DFT results

[DFT (PBEsol)] Li3AgAuF5 [Imm2]: mean distance from Au to its 6 nearest neighbours = 2.611 Å